Calculated properties

| Compound | Symmetry | System | Functional | Remark | Result |
|---|---|---|---|---|---|
| C49 HfSi2 | Cmcm | +1.5% biaxial strain in the (010) plane | r2SCAN+rVV10+SOC | - | electronic density of states near the Fermi level (within about 0.2 eV) 0.229 states/eV per atom; E$_{strained}$ − E$_{unstrained}$ 6.902 meV/atom; half-trace of the in-plane stress tensor (compression negative) 4.566 GPa |
| Zn$_4$LuCa | F$\bar{4}$3m, cubic | - | N12 | - | electronic density of states near the Fermi level (within about 0.2 eV) 0.426 states/eV per atom |
| Y$_4$AsBiSb$_2$ | Cmmm, orthorhombic | -1.2% biaxial strain in the (001) plane | r2SCAN | - | electronic density of states near the Fermi level (within about 0.2 eV) 0.118 states/eV per atom; E$_{strained}$ − E$_{unstrained}$ 3.615 meV/atom; half-trace of the in-plane stress tensor (compression negative) -1.667 GPa |
| Zr2CuB2 | Cmmm | - | HSE06 | - | electronic density of states near the Fermi level (within about 0.2 eV) 0.367 states/eV per atom |
| TiScP$_2$ | P4/mmm, tetragonal | - | PBEsol | - | electronic density of states near the Fermi level (within about 0.2 eV) 0.469 states/eV per atom; mean Fermi speed 5.034 10⁵ m/s; G$_{Hill}$ 76.33 GPa; Young's modulus E in the Hill approximation 189.7 GPa; elastic stiffness constant C$_{11}$ 218.1 GPa; elastic stiffness constant C$_{12}$ 111.1 GPa |
| IrRh$_3$ | Pm$\bar{3}$m, cubic | +3% uniaxial strain along [001] | SCAN | - | electronic density of states near the Fermi level (within about 0.2 eV) 1.213 states/eV per atom; mean Fermi speed 5.171 10⁵ m/s |
| MoTa$_2$CO$_2$ | Pm, monoclinic | - | r2SCAN+D3(BJ) | - | electronic density of states near the Fermi level (within about 0.2 eV) 0.463 states/eV per atom |
| PdHf$_2$Mg$_2$ | I4/mmm, tetragonal | - | optB88-vdW | - | electronic density of states near the Fermi level (within about 0.2 eV) 0.973 states/eV per atom |
| NiScGe | P6$_3$mc, hexagonal | - | PBEsol | - | electronic density of states near the Fermi level (within about 0.2 eV) 0.628 states/eV per atom; unscreened plasma energy averaged over polarisation directions 4.464 eV; ħω_p,ab 4.064 eV; unscreened plasma frequency along c 5.171 eV; ⟨ρλ⟩ (orientational average) 10.14 10⁻¹⁶ Ω m²; bulk resistivity × MFP, basal plane 14.35 10⁻¹⁶ Ω m² |
| LaAu2ZnAl | I-4m2 | - | r2SCAN+SOC | - | electronic density of states near the Fermi level (within about 0.2 eV) 0.613 states/eV per atom |
| MoTiSi$_2$C$_4$ | P3m1, trigonal | at 12 GPa | r2SCAN+SOC | - | electronic density of states near the Fermi level (within about 0.2 eV) 0.218 states/eV per atom |
| Au$_3$Mg$_2$Sb | P$\bar{3}$m1, trigonal | on the lattice of Mg2Ir3Sb | HSE06 | - | electronic density of states near the Fermi level (within about 0.2 eV) 0.210 states/eV per atom |
| Au$_3$Ta | P4/mmm, tetragonal | - | HSE06 | - | electronic density of states near the Fermi level (within about 0.2 eV) 0.409 states/eV per atom; mean Fermi speed 8.745 10⁵ m/s |
| AuSn2 | R-3m | +1.5% shear strain between [11-20] and [0001] | HSE06 | - | electronic density of states near the Fermi level (within about 0.2 eV) 0.479 states/eV per atom; mean Fermi speed 10.49 10⁵ m/s |
| Mg2La3Ga | Cmmm | - | SG4 | doubtful: the average over energy may be far from the value at the Fermi level itself, and can even change the other way | electronic density of states near the Fermi level (within about 0.2 eV) 1.012 states/eV per atom |
| AlB2-type ScB2 | P6/mmm | - | OFR2 | - | electronic density of states near the Fermi level (within about 0.2 eV) 0.298 states/eV per atom; mean Fermi speed 6.073 10⁵ m/s |
| L12 TiPt3 | Pm-3m | +1% uniaxial strain along [111] | MGGAC | - | electronic density of states near the Fermi level (within about 0.2 eV) 0.333 states/eV per atom; mean Fermi speed 2.844 10⁵ m/s |
| B$_4$N$_3$As | P3m1, trigonal | +2.4% biaxial strain in the (0001) plane | HSE06 | - | electronic density of states near the Fermi level (within about 0.2 eV) 0.048 states/eV per atom |
| Al$_4$Pt$_3$Co | R3, rhombohedral | at 6 GPa | r2SCAN | - | electronic density of states near the Fermi level (within about 0.2 eV) 0.568 states/eV per atom |
| TiVP | Pmmn | - | HSE06 | - | electronic density of states near the Fermi level (within about 0.2 eV) 0.421 states/eV per atom |
| V$_3$ZrC$_4$ | Pm$\bar{3}$m, cubic | - | WC | - | electronic density of states near the Fermi level (within about 0.2 eV) 0.546 states/eV per atom |
| Ti$_2$Se | P6$_3$/mmc, hexagonal | on the lattice of Ti2Te | BEEF-vdW | - | electronic density of states near the Fermi level (within about 0.2 eV) 0.860 states/eV per atom |
| ordered Zr$_{0.5}$Ti$_{0.5}$Si | Amm2, orthorhombic | - | SG4 | - | electronic density of states near the Fermi level (within about 0.2 eV) 0.328 states/eV per atom; mean Fermi speed 3.840 10⁵ m/s; unscreened plasma energy averaged over polarisation directions 3.244 eV; ⟨ρλ⟩ (orientational average) 23.02 10⁻¹⁶ Ω m² |
| MoW$_2$Nb$_2$Ta | Cmmm, orthorhombic | - | LDA | - | electronic density of states near the Fermi level (within about 0.2 eV) 0.615 states/eV per atom |